DFT results

We ran r²SCAN+rVV10 on the etch step *HfF5 + *O + HF(g) + H2O(g) → *HfF5-F + *O-H + H2O(g) (HF splitting its H-F bond over HfF5 and O, with H2O as the proton's relay) on amorphous HfO2 with 6.7×10¹⁴ F atoms/cm² (at a site where one Hf atom starts bonded to F at 1.89, F at 2.06, F at 2.09, F at 2.15, F at 2.16, O at 1.96 Å, 1.19 nm² cell) (remark: not checked against measurements; an adsorbed atom ends beneath the surface; one patch of a glass that a learned potential made; one site of one small amorphous model; the surface is metastable, as it has a lower form) and found that its most favorable ΔE_r among the sites examined, with reactants and products both at infinite separation is -0.89 eV.
When the ligand transfer O* + BF3 → O-BF2* + F*, which hands F to a top Sn atom (originally bonded to 5 O) on bare rutile-phase SnO2(110) slab (1.29 nm² supercell) is calculated with ωB97M-V//r²SCAN+rVV10 (remark: not checked against measurements; sensitive to the slab's thickness), the ΔE (separated reactants → product, best site) is -1.92 eV.
When the formation of SiH3SiH2* and H* from Si2H6* on the Co/Si-terminated CoSi(100) slab with CH2CHCH2 preadsorbed at a surface density of 3.4 nm⁻² (supercell area of 1.17 nm²) is calculated with optB88-vdW//rev-vdW-DF2 (remark: not checked against measurements; the layer rearranges into a higher form than its reference, and a lower one may exist; an adsorbed state may be short-lived; it may split as it lands), the ΔE_r (each adsorbed species calculated separately) is 0.08 eV.
When the reaction O-H* + O-Ta(NMe2)4* → (O)2Ta(NMe2)3* + HNMe2 (later ligand exchange; following O-H* + Ta(NMe2)5 → O-Ta(NMe2)4* + HNMe2; the grafted Ta is bonded to one O and one OH of the surface) on amorphous Ta2O5 with 4.7 OH/nm² (1.27 nm² supercell) is calculated with r²SCAN+rVV10 (remark: not checked against measurements; one patch of a glass that a learned potential made), the energy of reaction to the separated products is 0.20 eV, the reaction energy including product desorption, at the best site found is -0.07 eV, the ΔE_r to the adsorbed product state, prior to desorption is -0.93 eV and the desorption energy of the gaseous product is 1.13 eV.
We ran rev-vdW-DF2 on the dissociation of adsorbed CH3CH2CH2 into adsorbed CH3CH2CH and H on Mo/Si-terminated tetragonal MoSi2(110) (remark: not checked against measurements) and found that its ΔE_r (each adsorbed species calculated separately) is -0.08 eV.
When the reaction Ru(CH3C(CH2)CH3)Cl(CO)3* → RuCl(CO)3* + CH3C(CH2)CH3* on Al/Ru-terminated RuAl(110) is calculated with r²SCAN+rVV10//rev-vdW-DF2 (remark: this method puts whole depositions too far uphill; a ligand is bound by another atom than usual; the slab's lower magnetic state isn't used), the ΔE_r (each adsorbed species calculated separately) is -0.29 eV.
We ran r²SCAN+rVV10//rev-vdW-DF2 on O elimination from cyclo[CH(O)CH2CH2CHCHCH2CH2CH]* on Ir(100) to give cod* + O* (cod: 1,5-cyclooctadiene) (remark: not checked against measurements) and found that its ΔE_r (each adsorbed species calculated separately) is -0.40 eV.
We ran rev-vdW-DF2//r²SCAN+rVV10 on the etch step (*N)2(*NH)Si(OH) + HF(g) + NH3(g) → (*N)(*NH)SiF(OH) + *NH + NH3(g) (HF breaking the Si-N back bond (to *N), with NH3 as the proton's relay) on OH/NH-terminated β-Si3N4(0001) (6.0 OH/nm², 6.0 NH/nm²) (cell area 1.50 nm²) (remark: not checked against measurements; the surface is metastable, as it has a lower form) and found that its ΔE (separated reactants → separated products) is 0.07 eV, its rxn energy (sep. reactants → sep. products, best site found) is -0.20 eV and its ΔE_rxn from isolated reactants to adsorbed products (before desorption) is -0.30 eV.
We ran RPBE//rev-vdW-DF2 on CoH(PF3)4* dissociation to Co(PF3)4* + H* over Si-precovered, Si-terminated CoSi2(111) (6.1 adatoms/nm²) (supercell area of 1.49 nm²) (remark: this method puts whole depositions too far uphill; the surface itself rearranges) and found that its ΔE_r (each adsorbed species calculated separately) is -0.89 eV.
When the reaction H* + H* → H2(g) (recombinative desorption) at neighbouring atoms of two dimers in one row (Ge-H and Ge-H) on hydrogen-covered germanium (001)-2×1 surface with its in-plane lattice parameter changed by −1.5% (2.48 nm² supercell) is calculated with r²SCAN+rVV10 (remark: not checked against measurements), the energy of reaction to the separated products is 1.65 eV, the ΔE_r to the adsorbed product state, prior to desorption is 1.62 eV and the desorption energy of the gaseous product is 0.03 eV.
We ran RPBE//rev-vdW-DF2 on the reaction Al(N(CH3)2)2(CH3O)* → Al(N(CH3)2)(CH3O)* + N(CH3)2* on Al-terminated D023-ZrAl3(110) (remark: this method puts whole depositions too far uphill) and found that its ΔE_r (each adsorbed species calculated separately) is -0.22 eV.
When *AlH(CH3)2 decomposition to *AlH(CH3) + *CH3 over the Al-terminated (110) facet of Al3Ta already covered by 17.9 Ta adatoms per nm² (supercell area of 1.4 nm²) is calculated with r²SCAN+rVV10//rev-vdW-DF2 (remark: this method puts whole depositions too far uphill; it may split as it lands; an adsorbed state may be short-lived), the ΔE_r (each adsorbed species calculated separately) is -0.67 eV.
We ran HSE06-D3(BJ)//r²SCAN+rVV10 with a ωB97M-V cluster correction on the etch step (*Si)SiF3 + F(g) → *Si• + SiF4(g) (F• breaking the last Si-Si back bond; once the site has reacted with 2 F2) on Si0.5Ge0.5(100)-(2×1), with one F on each dimer atom (at a site where one Si atom starts bonded to F at 1.56, F at 1.58, F at 1.59, Si at 2.34 Å, 1.22 nm² cell) (remark: not checked against measurements; its electronic state is in doubt; one random arrangement of the alloy) and found that its energy of reaction from the isolated reactants to the adsorbed products, without desorption is -4.65 eV.
We ran r²SCAN+rVV10//rev-vdW-DF2 on the reaction CH3CHCH2* → CH2CHCH2* + H* on Si-terminated PtSi(011) (axes b < a < c) precovered with 15.8 Si per nm² (supercell area of 1.58 nm²) (remark: not checked against measurements; the surface itself rearranges; the layer rearranges into a lower form than its reference; an adsorbed state may be short-lived; the search may have missed a lower arrangement of the layer) and found that its ΔE_r (each adsorbed species calculated separately) is 0.21 eV.
We ran r²SCAN+rVV10//rev-vdW-DF2 on the surface reaction ZrBr4* + H* ⟶ ZrBr3* + HBr* over a ZrSi2(021) slab with Si termination, in the c < a < b axis setting (remark: this method puts whole depositions too far uphill) and found that its ΔE_r (each adsorbed species calculated separately) is 1.28 eV.
When the loss of one H atom from adsorbed CH3OH to the Rh(111) surface, leaving CH2OH* and H*, at a PF3 precoverage of 3.0 per nm² (supercell area of 1.01 nm²) is calculated with r²SCAN+rVV10//rev-vdW-DF2 (remark: not checked against measurements; the slab's lower magnetic state isn't used), the ΔE_r (each adsorbed species calculated separately) is -0.20 eV.
When the reaction ScBr* + H* → Sc* + HBr* on Sc/Si-terminated ScSi(010) (axes c < a < b) is calculated with RPBE//rev-vdW-DF2 (remark: this method puts whole depositions too far uphill), the ΔE_r (each adsorbed species calculated separately) is 3.12 eV.
When the reaction O-H* + Zr(NMe2)4 → O-Zr(NMe2)3* + HNMe2 (first ligand exchange) on amorphous InGaZnO4 with 6.9 OH per nm² (1.16 nm² cell) is calculated with r²SCAN+rVV10 (remark: not checked against measurements; one patch of a glass that a learned potential made), the ΔE_rxn (separated reactants → separated products) is -1.86 eV, the E_rxn at the preferred site among those considered (non-interacting reactants to non-interacting products) is -2.52 eV, the E(adsorbed products before desorption) − E(separated reactants) is -3.01 eV and the desorption energy of the gas-phase product is 1.15 eV.
We ran rev-vdW-DF2 on r²SCAN+rVV10 geometries on the reaction Ga-O + HCl → Ga-Cl + H-O of one molecule with one Ga-O bond in glassy Ga2O3 (one bond selected for low E_TS, r = 1.84 Å, CN(attacked Ga) = 4 O, CN(leaving O) = 3 Ga, θ(Ga–O–Ga) = 94° and 118° relative to the bond) (remark: the same calculation in r2SCAN+rVV10 missed its lab check on reaction energies; a learned potential made the glass; other bonds change too; the search is unsure in glasses with a metal; the molecule splits at another bond first; the attacked bond doesn't fully break) and found that its product-state energy with the free molecule plus empty glass as the zero of energy (negative = more stable) is -0.22 eV.
When the reaction Ti-O + HF → Ti-F + H-O of one molecule with one Ti-O bond in glassy SrTiO3 (one representative 1.78 Å bond forming angles of 99°, 108° and 133° at O, with 4 O ligands on the attacked Ti and 1 Ti and 3 Sr on the leaving O) is calculated with r²SCAN+rVV10 (remark: this method missed its lab check on reaction energies; a learned potential made the glass; other bonds change too; the search is unsure in glasses with a metal; the molecule splits at another bond first; the attacked bond doesn't fully break), the product-state energy with the free molecule plus empty glass as the zero of energy (negative = more stable) is -1.44 eV.
We ran optB88-vdW//rev-vdW-DF2 on surface decomposition of AlFI* to AlF* + I* on the Al termination of Ni2Al3(10-11) (remark: this method puts whole depositions too far uphill) and found that its ΔE_r (each adsorbed species calculated separately) is -0.49 eV.
When the reaction ZnEt* → Zn* + Et* (further dissociation; following ZnEt2 → ZnEt* + Et*; the grafted Zn is bonded to three Cu of the surface) on bare Cu(111) (0.88 nm² cell) is calculated with r²SCAN+rVV10 (remark: not checked against measurements; other bonds change too), the reaction energy, E(products) − E(reactants) is 0.68 eV.
When the reaction F* + H* → HF(g) (recombinative desorption) at the two atoms of one dimer (Ge-F and Sn-H) on clean Ge(001)-(2×1) apart from the reaction site (2.56 nm² supercell) is calculated with RPBE//r²SCAN+rVV10 (remark: not checked against measurements), the energy of reaction to the separated products is 0.66 eV, the ΔE_r to the adsorbed product state, prior to desorption is 0.67 eV and the desorption energy of the gaseous product is -0.01 eV.
When the reaction AlH2(acac)* → AlH(acac)* + H* on Mo(110) (acac: acetylacetonate) is calculated with optB88-vdW//rev-vdW-DF2 (remark: this method puts whole depositions too far uphill), the ΔE_r (each adsorbed species calculated separately) is -0.25 eV.
When the reaction Ti(CH3CH(CH3)O)2* + H* → Ti(CH3CH(CH3)O)* + CH3CH(CH3)OH* on Si/Ti-terminated Ti5Si3(0001) is calculated with r²SCAN+rVV10//rev-vdW-DF2 (remark: this method puts whole depositions too far uphill; run without spin, with rev-vdW-DF2's change with spin added; the program warned about an electronic state), the ΔE_r (each adsorbed species calculated separately) is 2.57 eV.
When the reaction H2* → 2 H* on Al/Cu-terminated η2-CuAl(001) (axes b < c < a) is calculated with r²SCAN+rVV10//rev-vdW-DF2 (remark: not checked against measurements), the ΔE_r (each adsorbed species calculated separately) is -0.34 eV.
When the reaction CN* → C* + N* on Al/Cu-terminated θ-CuAl2(101) is calculated with optB88-vdW//rev-vdW-DF2 (remark: not checked against measurements; the surface itself rearranges), the ΔE_r (each adsorbed species calculated separately) is -0.78 eV.
When the reaction Al-O + HCl → Al-Cl + H-O of one molecule with one Al-O bond in amorphous HfAl2O5 (lowest found in a search over such bonds) is calculated with r²SCAN+rVV10 (remark: this method missed its lab check on reaction energies; a learned potential made the glass; the search is unsure in glasses with a metal; includes a lasting rearrangement of the glass), the product-state energy with the free molecule plus empty glass as the zero of energy (negative = more stable) is -0.41 eV.
When the reaction C-C + HBr → C-Br + H-C of one molecule with one C-C bond in hydrogenated amorphous carbon (a-C:H) with 36% H (modelled as C96H54) (at one 1.57 Å bond picked as typical, with the attacked C bonded to 1 H and 3 C, and the leaving C to 4 C at angles of 98°, 104° and 121° to the bond) is calculated with rev-vdW-DF2 on r²SCAN+rVV10 geometries (remark: the same calculation in r2SCAN+rVV10 missed its lab check on reaction energies; the glass is a bond-switching model; the product is barely a minimum), the product-state energy with the free molecule plus empty glass as the zero of energy (negative = more stable) is 4.04 eV.
We ran PBE0-D3(BJ) on r²SCAN+rVV10 geometries on the reaction Nb-O + HF → Nb-F + H-O of one molecule with one Nb-O bond in amorphous Nb2O5 (at one 2 Å bond picked as typical, with the attacked Nb bonded to 6 O, and the leaving O to 2 Nb at an angle of 163° to the bond) (remark: the same calculation in r2SCAN+rVV10 missed its lab check on reaction energies; a learned potential made the glass; other bonds change too; the search is unsure in glasses with a metal; the attacked bond doesn't fully break) and found that its product-state energy with the free molecule plus empty glass as the zero of energy (negative = more stable) is -0.57 eV.
When the reaction Hf(CH3O)(MeCp)2N* → Hf(CH3O)(MeCp)2* + N* on Hf/N-terminated HfN(100) is calculated with optB88-vdW//rev-vdW-DF2 (remark: this method puts whole depositions too far uphill), the ΔE_r (each adsorbed species calculated separately) is 2.25 eV.
When the reaction Si-N + H2 → Si-H + H-N of one molecule with one Si-N bond in amorphous Si4O5N2 (at one 1.8 Å bond picked for a low transition state, with the attacked Si bonded to 3 N and 1 O, and the leaving N to 3 Si at angles of 88° and 129° to the bond) is calculated with r²SCAN on r²SCAN+rVV10 geometries (remark: the same calculation in r2SCAN+rVV10 missed its lab check on reaction energies; a learned potential made the glass), the product-state energy with the free molecule plus empty glass as the zero of energy (negative = more stable) is 0.01 eV.